| Formula | System | Method | Remark | Result |
|---|---|---|---|---|
| dissociation of adsorbed SiHCl3 into SiHCl2* and Cl* on the Co/Si-terminated (100) surface of CoSi at a Cl precoverage of 8.5 nm⁻² | periodic surface cell of 1.17 square nanometres | harmonic transition-state theory on r²SCAN+rVV10//rev-vdW-DF2 | the same calculation in rev-vdW-DF2 missed its lab check on clean surfaces' barriers; the saddle has no imaginary mode on a rigid slab; the layer rearranges into a higher form than its reference, and a lower one may exist; any barrier to entering the layer is left out; the slab's lower magnetic state isn't used | log10 γ (reaction probability per gas-phase collision with the surface, no blocking by the layer, 300 °C) -25.0 |
| hexagonal wurtzite GaN(0001) slab between the V-terminated (111) surfaces of two VN electrodes shorted together | 8 cation planes thick, rock-salt VN strained to fit the film, single domain, planes counted from the interface that the polarization points away from | r²SCAN+rVV10 | not checked against measurements; an interface reacted | cation–anion polar displacement along the film normal in cation plane 7 0.68 Å; cation–anion polar displacement along the film normal in cation plane 8 0.14 Å |
| H transfer to the surface (Si2H6* → SiH3SiH2* + H*) on the Si-terminated (112) slab of tetragonal MoSi2 with a preadsorbed Br layer of 6.5 atoms nm⁻² | periodic surface cell of 1.24 square nanometres | optB88-vdW//rev-vdW-DF2 | not checked against measurements; the surface itself rearranges; the layer rearranges into a higher form than its reference, and a lower one may exist; the layer has a lower arrangement that the search missed | ΔE_r (each adsorbed species calculated separately) 0.04 eV |
| amorphous SnO2 | one N2 molecule, at one cell's lowest site, centred 2.13 Å from the nearest atom of the undisturbed glass, closest contact N to Sn 2.26 Å | r²SCAN+rVV10 | not checked against measurements; a learned potential made the glass; for the intact gas, which may also react with the glass | ΔE_sol (free gas → dissolved state, negative if exothermic) 1.96 eV; zero-point energy correction to the solution energy 0.09 eV |
| CH3OH(a) → CH3O(a) + H(a) on the Rh(100) facet | - | optB88-vdW//rev-vdW-DF2 | the same calculation in rev-vdW-DF2 missed its lab check | activation barrier relative to the adsorbed reactant 0.52 eV; saddle-point energy with respect to the gaseous reactant -0.19 eV |
| amorphous In-Ga-Zn oxide (In:Ga:Zn = 1:1:4) | O atom (bonded to 1 Ga and 2 Zn; 2.66 Å from the defect) at an O vacancy holding two H (charge +2; as one H on metal and a hydroxyl; the missing O was bonded to 2 In and 2 Zn; nearest metals In at 1.9 Å, Zn at 2.1 Å, Zn at 2.2 Å, Ga at 3.1 Å and In at 3.2 Å) | LAK on r²SCAN geometries | such values missed their lab check; a learned potential made the glass | ¹⁷O QCC (C_Q) 4.23 MHz |
| In-Ga-Zn oxide (amorphous, 2:1:3 metal atomic ratio) | In atom (bonded to 6 O; to 5 O without the defect; 3.84 Å from the defect) at an O vacancy holding two H (charge +2; as one H on metal and a hydroxyl; the missing O was bonded to 2 In and 2 Zn; nearest metals In at 2.1 Å, In at 2.2 Å, Zn at 2.6 Å, Zn at 3.1 Å and Zn at 3.2 Å) | LAK on r²SCAN geometries | such values missed their lab check, which had only other elements; a learned potential made the glass | ¹¹⁵In nuclear quadrupole coupling constant (C_Q) 89 MHz |
| In-Ga-Zn oxide (amorphous, 1:4:1 metal atomic ratio) | 14 non-hydroxyl O atoms (those within 4 Å of the defect) at interstitial H (charge +1; as a hydroxyl; nearest metals Ga at 2.3 Å, Ga at 2.6 Å, In at 2.7 Å, Zn at 3.0 Å and Ga at 3.2 Å) | DFT-r2SCAN | not checked against measurements; a learned potential made the glass; without the cell's charged background, about 0.2 eV higher per unit of positive charge | average initial-state O 1s core-level binding energy shift relative to the same atoms in the defect-free structure 0.18 eV |